DFT results

AlTe [R3m] / r2SCAN+rVV10 shifted to the HSE06 gap / calculated blueshift of the absorption onset from the bandgap: 1.30 eV / E_onset (direct absorption, α = 10/μm): 2.97 eV / α_direct at λ = 589 nm: 0.00 per μm / limiting efficiency of a 0.5-micrometre-thick solar cell based on the direct absorption spectrum: 4.6 %
HfNbSn [P4/nmm] / DFT (r2SCAN) / cell volume per atom: 20.8 Å³/atom
Na2Fe(HPO3)2 [Pnma] / r2SCAN+U / Fe 3d PDOS per atom integrated over occupied states: 6.2 / normalized first moment of the occupied Fe 3d projected density of states about the VBM: -3.25 eV / H 1s PDOS per atom integrated over occupied states: 1.1 / normalized first moment of the occupied H 1s projected density of states about the VBM: -5.77 eV / P 3p PDOS per atom integrated over occupied states: 1.5 / normalized first moment of the occupied P 3p projected density of states about the VBM: -7.05 eV
CaMg14CoO16 [Pmmm] / r2SCAN+U / stiffness matrix element C44: 141 GPa / stiffness matrix element C55: 137 GPa / stiffness matrix element C66: 140 GPa
SrNiZrS3 [Cmcm] / DFT (r2SCAN) / plasma frequency: 0.50 eV / root mean square (RMS) electron velocity on the Fermi surface: 1.39 ×10⁵ m/s / product of resistivity and mean free path: 293 ×10⁻¹⁶ Ω m² / smallest principal plasma frequency: 0.23 eV / ħω_p (max): 0.69 eV / electrical resistivity times electron mean free path (ρ·λ) for transport along the best axis: 166 ×10⁻¹⁶ Ω m²
Sr2Cu4InSn3 [P-4m2] / DFT (r2SCAN) / interband part of Im ε(ω) at a photon energy of 0.5 eV: 47 / interband part of Im ε(ω) at a photon energy of 0.75 eV: 31 / interband part of Im ε(ω) at a photon energy of 1 eV: 19 / interband part of Im ε(ω) at a photon energy of 1.25 eV: 18 / interband part of Im ε(ω) at a photon energy of 1.5 eV: 16 / interband part of Im ε(ω) at a photon energy of 2 eV: 12
Cu3SiS4 [I-42m] / DFT (r2SCAN) / D(EF): 0.83 per eV per atom
ErAsTe [Pnma] / DFT (r2SCAN) / energy separation ΔE to the next valence band: 0.00 eV
Mg5Hg3 [P63/mcm] / DFT (r2SCAN) / density of states at the Fermi energy including spin-orbit interaction: 0.26 per eV per atom
Sc4AgAl12 [Im-3m] / DFT (r2SCAN) / ħω_p (intraband, unscreened): 3.35 eV / first (lowest) plasmon energy: 14.93 eV / −Re(ε)/Im(ε) at a wavelength of 633 nm: 0.19 / solar absorptance at zero transmittance: 37 % / light transmittance τv of a 10 nm layer: 18 % / mean imaginary part of the interband dielectric function from 800 to 2500 nm: 44
Sn3(BF4)F5 [P21/c] / r2SCAN+rVV10 shifted to the HSE06 gap / long-wavelength index of refraction: 1.72 / high-frequency dielectric constant: 2.94 / refractive index at 589 nm: 1.75 / double refraction at long wavelengths: 0.019 / 589 nm birefringence: 0.022 / Abbe number (νd): 29
Sr2MgCu2 [P4/mbm] / DFT (r2SCAN) / electric field gradient Vzz at Sr: -2.29 ×10²¹ V/m² / ηQ(Sr): 0.97 / Sr quadrupolar coupling constant CQ (absolute value): 16.9 MHz / frequency of the uppermost Sr NQR line: 2.59 MHz / electric field gradient Vzz at Mg: 0.54 ×10²¹ V/m² / ηQ(Mg): 0.00
Ca6Ga5 [Immm] / DFT (r2SCAN) / reflectance at a wavelength of 450 nm: 52 % / reflectance at a wavelength of 550 nm: 48 % / reflectance at a wavelength of 633 nm: 61 % / reflectance at a wavelength of 650 nm: 63 %
Gd2UN4 [Pbam] / r2SCAN shifted to the HSE06 gap / long-wavelength index of refraction: 2.78 / high-frequency dielectric constant: 7.71 / refractive index at 589 nm: 2.98 / double refraction at long wavelengths: 0.055 / 589 nm birefringence: 0.058 / E_onset (direct absorption, α = 1/μm): 2.80 eV
AgS2O6F2 [P21/c] / DFT (r2SCAN) / average Bader charge of Ag: 1.21 e / average Bader charge of S: 4.08 e / average Bader charge of O: -1.32 e / average Bader charge of F: -0.72 e
Ti2NbRh5 [Pbam] / DFT (r2SCAN) / Nb quadrupolar coupling constant CQ (absolute value): 32.2 MHz / frequency of the uppermost Nb NQR line: 5.31 MHz